{"compound": "Y4Ni3Rh", "space_group": "Pmm2, #25", "method": "r2SCAN meta-GGA", "permittivity at 633 nm (ε1)": -5.3, "permittivity at 633 nm (ε2)": 22}
{"compound": "Nb2Ru2Zn", "space_group": "Cmcm, #63", "method": "r2SCAN meta-GGA", "field gradient Vzz (Zn) [×10²¹ V/m²]": -1.92, "field gradient's asymmetry (Zn)": 0.53, "quadrupole coupling size (Zn) [MHz]": 5.67, "highest NQR line (Zn) [MHz]": 1.62}
{"compound": "CsAsO3", "space_group": "P2_1/c, #14", "method": "r2SCAN meta-GGA", "energy above hull [meV/atom]": 0.0, "cohesive energy [eV/atom]": 4.09, "density [g/cm³]": 4.15}
{"compound": "Sc2Pt2Sn", "space_group": "C2/c", "method": "r2SCAN meta-GGA", "electrons per atom (filled shells, Sn 5p)": 3.2, "band centre from the Fermi level (filled shells, Sn 5p) [eV]": -3.44}